(V_N + F) near the interface of polar-oriented GaN with overlying Si3N4, 3.9 Å into the GaN from interface 1, the Ga face, (0001), of GaN against Si3N4 | HSE06 (remark: one site in one model; a metastable level; this method missed its lab check) | transition level above valence band of GaN (+2/+1): 2.67 eV | transition level above valence band of GaN (+1/0): 2.39 eV
O interstitial near the HfO2/GaN(0001) interface, 1.0 Å into the amorphous HfO2 from interface 1, the Ga face, (0001), of GaN against HfO2, bonded to 2 Ga + 1 N at charge +2, bonded to 1 Ga + 2 Hf at charge -2 | HSE06 (remark: one site in one model; a metastable level; the defect moves or rebonds away from this site; its depth differs with its charge; this method missed its lab check) | transition level above valence band of GaN (+1/0): 0.47 eV | transition level below conduction band of GaN (+1/0): 2.74 eV | transition level above valence band of amorphous HfO2 (+1/0): 1.47 eV | transition level below conduction band of amorphous HfO2 (+1/0): 4.09 eV
O interstitial near the Al2O3/GaN(0001) interface, 3.8 Å into the amorphous Al2O3 from interface 1, the Ga face, (0001), of GaN against Al2O3, bonded to 2 Al + 1 O at charge 0, bonded to 3 Al at charge -2 | r2SCAN (remark: one site in one model; the same calculation in HSE06 missed its lab check) | transition level above valence band of GaN (0/-2): 0.44 eV
O interstitial near the Al2SiO5/GaN(0001) interface, 5.4 Å into the GaN from interface 2, the N face, (000-1), of GaN against Al2SiO5, bonded to 4 Ga at charge +2, bonded to 3 Ga at charge -2 | HISS (remark: one site in one model; includes a wider rearrangement of the stack; the defect moves or rebonds away from this site; the same calculation in HSE06 missed its lab check) | transition level above valence band of GaN (+2/+1): 1.85 eV | transition level above valence band of GaN (+1/0): 2.03 eV
Ga vacancy near the pseudomorphic Al0.5Ga0.5N/GaN(0001) interface, 6.2 Å into the GaN from interface 1, the Ga face, (0001), of GaN against Al0.5Ga0.5N, at a site bonded to 4 N | TASK (remark: one site in one model; one charge is only metastable; the defect moves or rebonds away from this site; the same calculation in HSE06 missed its lab check) | transition level above valence band of GaN (+4/+3): -0.40 eV
a Ga vacancy near the interface of SiO2 on the polar faces of GaN, 3.3 Å into the GaN from interface 1, the Ga face, (0001), of GaN against SiO2, at a site bonded to 4 N | TASK (remark: one site in one model; not converged with the cell's size; the same calculation in HSE06 missed its lab check) | transition level above valence band of GaN (-1/-2): 1.09 eV | transition level above valence band of GaN (-2/-3): 1.65 eV
V_Al near the Al0.25Ga0.75N/GaN(0001) interface, with the Al0.25Ga0.75N pseudomorphic, 1.0 Å into the Al0.25Ga0.75N from interface 2, the N face, (000-1), of GaN against Al0.25Ga0.75N, at a site bonded to 4 N | HSE06 (remark: one site in one model; a metastable level; a broken-symmetry spin state; this method missed its lab check) | transition level above valence band of GaN (+1/0): 0.69 eV | transition level below conduction band of GaN (+1/0): 2.52 eV | transition level above valence band of Al0.25Ga0.75N (+1/0): 0.91 eV | transition level below conduction band of Al0.25Ga0.75N (+1/0): 2.81 eV